Computed values

Q: What does HISS give for a Si dangling bond (backed by three O) with added OH near the interface of SiO2 on Si0.75Ge0.25(001) strained to Si (3.6 Å into the a-SiO2 from interface 2) (remark: one site in one model; shallow levels aren't counted; a lower structure may be missing)?
A: The charge state with the lowest formation energy at every Fermi level in the Si0.75Ge0.25 gap is 0.00 e.